Computed values

FeB (Cmcm), Sb substituting for Fe, 1 in 12 / N12 (remark: doubtful: it includes the strain energy of another functional's geometry) / substitutional energy 4.88 eV
ordered K₀.₅Na₀.₅CuTe (P3̄m1), Bi_{Te} defect, 1 in 8 / PBEsol / substitutional energy 1.60 eV
Sc₅GeS₅ (C2/m), Se_{S} defect (site 2 of 3), 1 in 20 / r2SCAN+SOC (remark: doubtful: it includes the strain energy of another functional's geometry) / substitutional energy 0.54 eV
Ni7Si (Fm-3m), Ge substituting for Si, 1 in 4 / MACE-MPA-0 (machine-learned potential) / substitutional energy 0.61 eV
2H beta-gallium selenide, Cr_{Ga} defect, 1 in 16 / r2SCAN+D3(BJ) (remark: doubtful) / substitutional energy 1.39 eV
Ag2InSnTe4 (I-42m), Al substituting for Sn, 1 in 4 / r²SCAN / substitutional energy -1.15 eV
K2YScTe4 (P2/m), I substituting for Te (next to 3 K, 1 Sc and 2 Y), 1 in 16 / optB88-vdW (remark: doubtful: it includes the strain energy of another functional's geometry) / substitutional energy -0.04 eV
Ga₃Pt₄Sr₂Si (C222), Zn_{Ga} defect (4-fold site), 1 in 9 / SOGGA (remark: doubtful: it includes the strain energy of another functional's geometry) / substitutional energy 0.45 eV
Sr2OI2 (Ibam), Te substituting for I, 1 in 12 / r²SCAN / substitutional energy 2.19 eV
AlRu₄TaTi₂ (R3m), Nb_{Ta} defect, 1 in 4 / PET-OMat-S (machine-learned potential) / substitutional energy 0.43 eV
CaSr₂O₃ (Fddd), Na_{Ca} defect, 1 in 4 / PBEsol / substitutional energy 4.50 eV
Ga₂Te₅ (digallium pentatelluride) (I4/m), Zr_{Ga} defect, 1 in 8 / PBEsol / substitutional energy -0.06 eV
Rb2K2CdBi2 (R-3m), Hg substituting for Cd, 1 in 4 / PBEsol / substitutional energy -0.22 eV
ReZnF₆ (R3̄), Cd_{Zn} defect, 1 in 4 / LDA (remark: doubtful: it includes the strain energy of another functional's geometry) / substitutional energy 0.75 eV
Fe₄OF₇ (Imm2), Ru_{Fe} defect (site 1 of 3), 1 in 12 / TM (remark: doubtful: it includes the strain energy of another functional's geometry) / substitutional energy 2.83 eV
Sn₃Y₅ (P6₃/mcm), Sr_{Y} defect (15-fold site), 1 in 20 / PET-OMat-S (machine-learned potential) / substitutional energy 0.68 eV
GaIn₂P₂As (Cm), Pb_{In} defect (next to 1 As and 3 P), 1 in 12 / HSE06 (remark: doubtful: it includes the strain energy of another functional's geometry) / substitutional energy 1.83 eV
Cu2HgSiS2Se2 (C2), V substituting for Si, 1 in 4 / r²SCAN / substitutional energy -0.53 eV
InCu₂ScO₄ (C2/m), Cd_{Cu} defect (site 2 of 3), 1 in 8 / r2SCAN+rVV10 / substitutional energy 0.59 eV
WMoS2Se2 (Pmm2), I substituting for S (next to 1 Mo and 2 W), 1 in 8 / r²SCAN (remark: doubtful: it includes the strain energy of another functional's geometry) / substitutional energy 2.32 eV
Zn₅Ag₅Ca₂ (Pmmm), Sr_{Ca} defect (next to 10 Ag and 8 Zn), 1 in 4 / MACE-MPA-0 (machine-learned potential) / substitutional energy 0.02 eV
delafossite CuInO2 (R-3m), Ga substituting for In, 1 in 7 / LDA (remark: doubtful: it includes the strain energy of another functional's geometry) / substitutional energy -0.74 eV
Nb2Mo2S5Se3 (P1), P substituting for Se (site 1 of 3), 1 in 6 / PET-OMat-S (machine-learned potential) (remark: doubtful: it includes the strain energy of another functional's geometry) / substitutional energy 1.45 eV
ordered Hg₀.₅Zn₀.₅Se₀.₅Te₀.₅ (P4̄m2), Au_{Zn} defect (next to 4 Se), 1 in 8 / AM05 (remark: doubtful: it includes the strain energy of another functional's geometry) / substitutional energy 1.97 eV
GaRh₅Mg₂B₂ (P4/mbm), Cd_{Ga} defect, 1 in 4 / SevenNet-0 (machine-learned potential) / substitutional energy 1.79 eV
YHfCo4 (F-43m), Lu substituting for Y, 1 in 4 / rVV10 (remark: doubtful: it includes the strain energy of another functional's geometry) / substitutional energy -0.39 eV
Zn₂HgTe₃ (Pm), Sb_{Zn} defect (site 4 of 4), 1 in 8 / MS-B86bl (remark: doubtful: it includes the strain energy of another functional's geometry) / substitutional energy 2.30 eV
AuPd₇ (Fm3̄m), Pt_{Pd} defect (next to 2 Au and 10 Pd), 1 in 28 / LDA (remark: doubtful: it includes the strain energy of another functional's geometry) / substitutional energy -0.03 eV
SrAg2Al2 (Cmme), Cd substituting for Al (4-fold site), 1 in 12 / r²SCAN / substitutional energy 0.11 eV
L12 FePd3 (Pm-3m), Ca substituting for Pd, 1 in 24 / PBEsol / substitutional energy 0.07 eV
ordered Cd₀.₈Hg₀.₂S₀.₈Se₀.₂ (P1), Sb_{S} defect (site 4 of 4), 1 in 16 / PBEsol / substitutional energy 2.05 eV
Al₃Nb₂Hf₄C₃ (C2/c), Zn_{Al} defect (site 2 of 2), 1 in 6 / HSE06 (remark: doubtful) / substitutional energy 0.60 eV